PBEsol run on ordered In0.25Ga0.25Al0.5Sb (C2/m, No. 12) finished: density of states within about 0.4 eV of the Fermi level = 0.524 states/eV per atom, highest zone-centre vibration of the computed cell = 216.1 cm⁻¹